Simulation summary

We ran LAK on r²SCAN geometries on an In atom (neighbours O at 2.08, 2.14, 2.21, 2.26 and 2.28 Å; H at 1.89 Å; nearest metal Zn at 3.02 Å; 1.89 Å from the defect) at an O vacancy holding two H (charge 0; as two H on metals; the missing O was bonded to 3 In and 1 Zn; nearest metals Zn at 1.9 Å, In at 2.2 Å, In at 2.2 Å, In at 2.3 Å and Zn at 3.0 Å) in amorphous InGaZnO4 (remark: such values missed their lab check, which had only other elements; a learned potential made the glass) and found that its ¹¹⁵In NQCC (C_Q) is 216 MHz and its asymmetry parameter of the nuclear quadrupole interaction is 0.08.